First-principles data

| Crystal | Symmetry | Case | Method | Remark | Result |
|---|---|---|---|---|---|
| AgBiSTe | P4/nmm | point defect Pb_Bi, site fraction 1/8 | PBEsol | - | density of states within about 0.4 eV of the Fermi level 0.371 states/eV per atom |
| ordered Hg₀.₅Zn₀.₅S | Pmc2₁ | (010) surface, 13.8 Å thick | vdW-DF-C09 | - | ionization energy 5.65 eV |
| MgCd₅S₂Te₄ | P1 | neutral point defect v_Te (site 2 of 4), 24 atoms per supercell, pure elements as reference | LAK | doubtful: it includes the strain energy of another functional's geometry | defect formation energy 1.57 eV |
| CdAl4P4Se | R3m | neutral Al vacancy (site 4 of 4), 40-atom cell | rev-vdW-DF2 | - | computed widest gap near the Fermi level 0.814 eV; computed gap between filled and empty levels 0.000 eV |
| In3Ga5As7Sb | P1 | - | r2SCAN | - | lattice constant a 4.149 Å; lattice constant b 9.289 Å; lattice constant c 11.09 Å |
| MgPdGa | P-62m | - | r²SCAN+SOC | - | computed band gap 0.00 eV |
| ZrW₂MoSe₇S | Pm | - | HSE06+D3(BJ) | doubtful: it includes the strain energy of another functional's geometry | energy of formation -0.78 eV/atom |
| V₂MoAl | P4₂/mmc | point defect Re_Mo, site fraction 1/8 | HSE12s | - | density of states within about 0.4 eV of the Fermi level 0.704 states/eV per atom |
| LaRh₂P₂ | P4/nmm | (100) surface, 8.3 Å thick | HISS | - | computed band gap 0.00 eV |
| Mo2STe3 | P-6m2 | neutral Mo-on-Te antisite (site 1 of 3), 48-atom cell | r²SCAN+rVV10 | - | mean outward shift of the defect site's first shell of neighbours -0.053 Å; largest shift of a host atom 0.100 Å |
| FeNi₉Zn₂ | P4/mmm | neutral point defect Fe_Zn, 48 atoms per supercell, pure elements as reference | r2SCAN | - | defect formation energy -0.20 eV |
| BaCa₃Pd | I4mm | neutral point defect v_Pd, 25 atoms per supercell, pure elements as reference | HSE06 | doubtful: it includes the strain energy of another functional's geometry | defect formation energy 1.78 eV |